At the PBEsol on r2SCAN+rVV10 geometries level, a free-standing (111) film of 3 cation layers cut from polar orthorhombic (Pca21) Hf0.5Zr0.5O2 (polar axis c, Hf and Zr in alternate planes, with 4 H2O taken up on each face and 1 × (H⁺ taken off on the positive face and H⁺ added on the negative face) per 45 Å² cell) (remark: not checked against measurements; some molecules are loosely bound and turn easily; sensitive to the arrangement of H) shows a vacuum level on the side the polarization points toward minus that on the opposite side of 0.80 eV.